At the r2SCAN molecular dynamics level, the recoil ejection of W from the surface of W(110), with half a layer of O in threefold hollows (2×1) (kick along the outward normal to the W atom, which has 10 W-W and 2 W-O bonds to the surface and lies 1.14 Å below the highest atom, 1.13 nm² cell at 0 K, one trajectory after a recoil of 14.23 eV) shows a magnetic moment from the spin density inside the W's atomic spheres at a simulation time of 139.83 fs of 4.14 μ_B, a magnetic moment from the spin density inside the W's atomic spheres at a simulation time of 184.65 fs of 4.37 μ_B, a magnetic moment from the spin density inside the W's atomic spheres at a simulation time of 244.14 fs of 4.49 μ_B and a magnetic moment from the spin density inside the W's atomic spheres at a simulation time of 313.14 fs of 4.52 μ_B.